{"formula": "Zn8Se4Te3S", "sg": "R3m", "xc": "HSE06 hybrid DFT", "mixing enthalpy with respect to R3m Zn₂SeTe and R3m Zn₂SeS [meV/atom]": 12.40}